Simulation summary

crystal	space group	case	theory	result
Hg3S2Se	P-3m1	-	PBEsol	lowest zone-center optical phonon frequency (negative if imaginary) -101.1 cm-1
LaFeSi	P4/nmm	+1% uniaxial strain along [110]	MACE-MPA-0 (machine-learned potential)	lowest zone-center optical phonon frequency (negative if imaginary) 82.04 cm-1
CoPdSbAs	Pmm2	-	SevenNet-l3i5 (machine-learned potential)	lowest zone-center optical phonon frequency (negative if imaginary) -33.58 cm-1
CaCl2-type calcium dibromide	-	-	PBE+D3(BJ)	lowest zone-center optical phonon frequency (negative if imaginary) 47.17 cm-1
hexagonal molybdenum monophosphide	-	-2.4% uniaxial strain along [0001], other dimensions held	PBEsol	lowest zone-center optical phonon frequency (negative if imaginary) 430.3 cm-1
MgAg2	Cmcm	-	EAM (force field)	lowest zone-center optical phonon frequency (negative if imaginary) 65.02 cm-1
LiCuS	F-43m	at 8 GPa	PBEsol	lowest zone-center optical phonon frequency (negative if imaginary) 214.9 cm-1; mean high-frequency relative permittivity 7.384
L10 CoNi	P4/mmm	at 5 GPa	MEAM (force field)	lowest zone-center optical phonon frequency (negative if imaginary) 239.9 cm-1